Simulation summary

Cu3MoO12W3Y (R-3) / DFT-PBEsol / magnetic moment 0.0 μ_B/atom
NbW4Zr (F-43m), Nb(W)^{0}, relative to the pure elements, supercell of 24 atoms / MS-PBEl / defect formation enthalpy ΔH_f 0.0 eV